Task: estimate the r2SCAN result for Ti hopping between interstitial positions in monoclinic HfO2 (space group P2_1/c) (path: the lowest for long-range travel along one line, charge +4) (remark: a rival form or path lies close; not checked against measurements).
Answer: migration energy Em at ΔV/V0 = -1.5% (hydrostatic) 2.608 eV, migration energy Em at ΔV/V0 = +1.5% (hydrostatic) 2.268 eV, migration barrier Em, uniaxially stressed along [100] to -1% strain 2.513 eV and migration barrier Em, uniaxially stressed along [100] to +1% strain 2.351 eV

Q: What does r2SCAN give for V_Ga-mediated Hf_Ga diffusion in α-GaN (path: the lowest for long-range travel within one plane, charge -2) (remark: a rival form or path lies close; not checked against measurements)?
A: The migration energy Em at ΔV/V0 = -1.5% (hydrostatic) is 2.533 eV, the migration energy Em at ΔV/V0 = +1.5% (hydrostatic) is 2.504 eV, the activation energy for migration under -2% biaxial strain in the (001) plane is 2.325 eV, the activation energy for migration under +2% biaxial strain in the (001) plane is 2.699 eV, the minimum hopping barrier among orientations at ε = -1% under uniaxial stress σ ∥ [100] is 2.375 eV and the minimum hopping barrier among orientations at ε = +1% under uniaxial stress σ ∥ [100] is 2.504 eV.

Q: What does PBEsol give for N hopping between interstitial positions in C54 Si2Ti (path: the lowest for long-range travel along one line) (remark: a rival form or path lies close; not checked against measurements)?
A: The migration energy Em at ΔV/V0 = -1.5% (hydrostatic) is 0.847 eV, the migration energy Em at ΔV/V0 = +1.5% (hydrostatic) is 0.866 eV, the activation energy for migration under +2% biaxial strain in the (001) plane is 0.760 eV, the migration barrier Em, uniaxially stressed along [100] to -1% strain is 0.878 eV and the migration barrier Em, uniaxially stressed along [100] to +1% strain is 0.836 eV.

Q: What does r2SCAN give for V_Ga-mediated Ge_Ga diffusion in monoclinic Ga2O3 (path: the lowest for long-range travel along one line, charge -2) (remark: not checked against measurements)?
A: The migration energy Em at ΔV/V0 = -1.5% (hydrostatic) is 2.820 eV, the migration energy Em at ΔV/V0 = +1.5% (hydrostatic) is 2.905 eV, the activation energy for migration under -2% biaxial strain in the (001) plane is 2.871 eV, the activation energy for migration under +2% biaxial strain in the (001) plane is 2.689 eV, the migration barrier Em, uniaxially stressed along [100] to -1% strain is 2.751 eV and the migration barrier Em, uniaxially stressed along [100] to +1% strain is 2.946 eV.

Task: estimate the r2SCAN result for V_Si-mediated Ga_Si diffusion in diamond cubic Si (space group Fd-3m) (path: the lowest for long-range travel, charge 0) (remark: this method missed its lab check).
Answer: migration energy Em at ΔV/V0 = -1.5% (hydrostatic) 1.227 eV, migration energy Em at ΔV/V0 = +1.5% (hydrostatic) 1.454 eV, lowest migration barrier over all orientations under -2% biaxial strain in the (001) plane 1.224 eV, lowest migration barrier over all orientations under +2% biaxial strain in the (001) plane 1.549 eV, minimum hopping barrier among orientations at ε = -1% under uniaxial stress σ ∥ [110] 1.307 eV and minimum hopping barrier among orientations at ε = +1% under uniaxial stress σ ∥ [110] 1.347 eV

Q: What does r2SCAN give for V_Si-mediated N_Si diffusion in 4H-CSi (space group P6_3mc) (path: the lowest for long-range travel within one plane, charge -2) (remark: the supercell may bias an open shell's anisotropy; not checked against measurements)?
A: The migration energy Em at ΔV/V0 = -1.5% (hydrostatic) is 6.022 eV, the migration energy Em at ΔV/V0 = +1.5% (hydrostatic) is 5.684 eV, the activation energy for migration under -2% biaxial strain in the (001) plane is 5.788 eV, the activation energy for migration under +2% biaxial strain in the (001) plane is 5.897 eV, the minimum hopping barrier among orientations at ε = -1% under uniaxial stress σ ∥ [100] is 5.788 eV and the minimum hopping barrier among orientations at ε = +1% under uniaxial stress σ ∥ [100] is 5.833 eV.

Task: estimate the PBEsol result for F hopping between interstitial positions in fcc Pt (path: the lowest for long-range travel) (remark: this method missed its lab check).
Answer: migration energy Em at ΔV/V0 = -1.5% (hydrostatic) 0.706 eV, migration energy Em at ΔV/V0 = +1.5% (hydrostatic) 0.688 eV, lowest migration barrier over all orientations under +2% biaxial strain in the (111) plane 0.518 eV, minimum hopping barrier among orientations at ε = -1% under uniaxial stress σ ∥ [100] 0.687 eV and minimum hopping barrier among orientations at ε = +1% under uniaxial stress σ ∥ [100] 0.688 eV

Task: estimate the PBEsol result for V_Al-mediated Zr_Al diffusion in face-centered cubic Al (path: the lowest for long-range travel) (remark: this method missed its lab check).
Answer: migration energy Em at ΔV/V0 = -1.5% (hydrostatic) 1.307 eV, migration energy Em at ΔV/V0 = +1.5% (hydrostatic) 1.322 eV, lowest migration barrier over all orientations under -2% biaxial strain in the (111) plane 1.278 eV, lowest migration barrier over all orientations under +2% biaxial strain in the (111) plane 1.272 eV, minimum hopping barrier among orientations at ε = -1% under uniaxial stress σ ∥ [100] 1.277 eV and minimum hopping barrier among orientations at ε = +1% under uniaxial stress σ ∥ [100] 1.230 eV

Q: What does r2SCAN give for Cu hopping between interstitial positions in zinc-blende InP (space group F-43m) (path: the lowest for long-range travel, charge +1) (remark: this method missed its lab check)?
A: The migration energy Em at ΔV/V0 = -1.5% (hydrostatic) is 0.738 eV, the migration energy Em at ΔV/V0 = +1.5% (hydrostatic) is 0.761 eV, the lowest migration barrier over all orientations under +2% biaxial strain in the (001) plane is 0.744 eV, the minimum hopping barrier among orientations at ε = -1% under uniaxial stress σ ∥ [110] is 0.736 eV and the minimum hopping barrier among orientations at ε = +1% under uniaxial stress σ ∥ [110] is 0.744 eV.

Task: estimate the PBEsol result for V_Ni-mediated Ag_Ni diffusion in MnP-type NiSi (space group Pnma) (path: the lowest for long-range travel) (remark: a rival form or path lies close; not checked against measurements).
Answer: migration energy Em at ΔV/V0 = -1.5% (hydrostatic) 2.703 eV, migration energy Em at ΔV/V0 = +1.5% (hydrostatic) 2.533 eV, activation energy for migration under +2% biaxial strain in the (001) plane 2.486 eV, migration barrier Em, uniaxially stressed along [100] to -1% strain 2.603 eV and migration barrier Em, uniaxially stressed along [100] to +1% strain 2.621 eV

Q: What does PBEsol give for Ta migration by the vacancy mechanism in rock-salt ZrN (space group Fm-3m) (path: the lowest for long-range travel, on Zr's site, paired with a vacancy of Zr) (remark: a rival form or path lies close; not checked against measurements)?
A: The migration energy Em at ΔV/V0 = -1.5% (hydrostatic) is 4.765 eV, the migration energy Em at ΔV/V0 = +1.5% (hydrostatic) is 4.325 eV, the lowest migration barrier over all orientations under -2% biaxial strain in the (001) plane is 4.785 eV, the lowest migration barrier over all orientations under +2% biaxial strain in the (001) plane is 3.811 eV, the minimum hopping barrier among orientations at ε = -1% under uniaxial stress σ ∥ [100] is 4.516 eV and the minimum hopping barrier among orientations at ε = +1% under uniaxial stress σ ∥ [100] is 4.388 eV.

Task: estimate the r2SCAN result for Ga hopping between interstitial positions in α-Al2O3 (path: the lowest for long-range travel, charge +1) (remark: a rival form or path lies close; not checked against measurements).
Answer: migration energy Em at ΔV/V0 = -1.5% (hydrostatic) 1.841 eV, migration energy Em at ΔV/V0 = +1.5% (hydrostatic) 1.845 eV, activation energy for migration under +2% biaxial strain in the (001) plane 1.886 eV and minimum hopping barrier among orientations at ε = -1% under uniaxial stress σ ∥ [100] 1.805 eV